PBEsol gives Cd3Mg3Se4Te2 (space group No. 156) a compression modulus of 45 GPa. AM05 predicts that AlPtLaGe (space group No. 63) (-2% [010] uniaxial strain) has a D(E) averaged from about 0.2 eV below to about 0.2 eV above EF of 0.618 states/eV per atom. mBJ predicts that Sc2Se2Te (space group No. 71) (ε_biax = -1% in the (001) plane) has a hole conductivity effective mass (directional harmonic mean) of 0.278 mₑ. r²SCAN predicts that Ag2SnBi (space group P3m1) has a D(E) averaged from about 0.4 eV below to about 0.4 eV above EF of 0.396 states/eV per atom.